Calculations on the reaction HfCp(NMe2)3 → C11H22HfN3* + H* (by C-H scission; HfCp(NMe2)3 = (cyclopentadienyl)tris(dimethylamido)hafnium) at a full inhibitor layer of pyrrole (bound by pyrrole → C4H4N* + ½ H2; 4.0 per nm²) on pristine Cu(111) (A = 1.48 nm² per cell) with r²SCAN+rVV10 (remark: an unconfirmed saddle; the inhibitors move aside, over an unknown barrier) yield a net Bader charge of the reacting Cu atom at the TS of 0.04 e, a net Bader charge of the reacting C atom at the TS of 0.57 e and a net Bader charge of the reacting H atom at the TS of -0.22 e.